Q: What does rev-vdW-DF2//r2SCAN+rVV10 give for the reaction Y-O-H* + Sn(NMe2)4 → Y-O-Sn(NMe2)3* + HNMe2 (next cycle's ligand exchange; following O-H* + YCp3 → O-Y(C5H5)2* + CpH and then O-Y(C5H5)2* + H2O → O-Y(C5H5)(OH)* + CpH and then O-Y(C5H5)(OH)* + H2O → O-Y(OH)2* + CpH; the grafted Y is bonded to three O and one OH of the surface) on α-cristobalite SiO2(101) with 4.9 single silanols per nm² (1.63 nm² cell) (remark: not checked against measurements; a surface group had already gained or lost an atom, unlike in the equation; the starting fragment isn't quite the equation's)?
A: The reactant E_ad (negative for exothermic adsorption) is -1.72 eV, the reaction energy from separated reactants to separated products is -1.49 eV, the energy change on going from infinitely separated reactants to surface-bound products, before any desorb is -2.47 eV and the volatile by-product desorption energy is 0.98 eV.

Task: estimate the r2SCAN+rVV10 result for the reaction GeH3C4H9(g) → GeH2C4H9* + H* (dissociative adsorption) at neighbouring atoms of two dimers in one row (bare Si and bare Si) on bare Si(001)-2×1 (2.36 nm² surface cell) (remark: not checked against measurements).
Answer: reactant E_ad (negative for exothermic adsorption) -0.84 eV

Q: What does HSE06-D3(BJ)//r2SCAN+rVV10 give for the etch step (*Ge)2GeBr2 + HCl(g) → (*Ge)GeBr2Cl + *GeH (HCl breaking the Ge-Ge back bond; once the site has reacted with 1 Br2) on Ge(100)-(2×1), with one Br on each dimer atom (1.28 nm² cell) (remark: not checked against measurements; includes the strain of a crowded layer; one ligand starts as a bridge to another atom)?
A: The initial-state adsorption energy E_ad (negative for binding) is -0.21 eV.

Q: What does rev-vdW-DF2//r2SCAN+rVV10 give for the reaction N-H* + InCp → N-In* + CpH (first ligand exchange) on (0001) surface of β-Si₃N₄ covered with NH₂ (6.0 nm⁻²) and NH (6.0 nm⁻²) (1.50 nm² surface cell) (remark: not checked against measurements)?
A: The reactant E_ad (negative for exothermic adsorption) is -0.38 eV, the reaction energy from separated reactants to separated products is 0.89 eV, the reaction energy from separated reactants to separated products at the most favorable site found is 0.82 eV, the energy change on going from infinitely separated reactants to surface-bound products, before any desorb is 0.49 eV and the volatile by-product desorption energy is 0.39 eV.

Task: estimate the rev-vdW-DF2//r2SCAN+rVV10 result for the reaction O-H* + AlMe3 → O-AlMe2* + CH4 (first ligand exchange) on hydroxylated monoclinic HfO₂(-111) with 2.3 singly coordinated (terminal) OH, 2.3 bridging OH and 2.3 H₂O per nm² (surface cell area 1.31 nm²) (remark: not checked against measurements; other bonds change too).
Answer: pre-reaction adsorption energy, negative when bound -1.32 eV

Q: What does rev-vdW-DF2//r2SCAN+rVV10 give for the reaction O-Co(C5H5)* + H2O → O-Co(OH)* + CpH (co-reactant's ligand exchange; following O-H* + CoCp2 → O-Co(C5H5)* + CpH; the grafted Co is bonded to one O and two OH of the surface) on hydroxylated alpha-Al₂O₃ (0001) surface with 15.3 bridging OH groups per square nanometre (surface cell area 1.37 nm²) (remark: not checked against measurements; the reference surface isn't in its lowest form; the reference surface relaxed to a lower form; the surface rearranged as it relaxed)?
A: The pre-reaction adsorption energy, negative when bound is -0.64 eV, the reaction energy from separated reactants to separated products is 0.79 eV, the reaction energy excluding product desorption (separated reactants to adsorbed products) is 0.23 eV and the energy of desorption of the gaseous product is 0.57 eV.

Q: What does HSE06-D3(BJ)//r2SCAN+rVV10 give for the reaction O-H* + Zr(NMe2)4 → O-Zr(NMe2)3* + HNMe2 (first ligand exchange) on amorphous InGaZnO4 with 6.9 OH per nm² (1.16 nm² cell) (remark: not checked against measurements; crowded by its periodic images; one patch of a glass that a learned potential made)?
A: The reactant E_ad (negative for exothermic adsorption) is -2.71 eV.

Task: estimate the rev-vdW-DF2//r2SCAN+rVV10 result for the reaction Ga(CH3)3(g) + H* → Ga(CH3)2* + CH4(g) (exchange with a surface group; the two bonds swap partners) at a surface Ge atom next to Si on H-terminated Si(001)-(2×1) (2.36 nm² surface cell) (remark: not checked against measurements).
Answer: reactant E_ad (negative for exothermic adsorption) -0.44 eV, reaction energy from separated reactants to separated products -1.15 eV, energy change on going from infinitely separated reactants to surface-bound products, before any desorb -1.29 eV and volatile by-product desorption energy 0.14 eV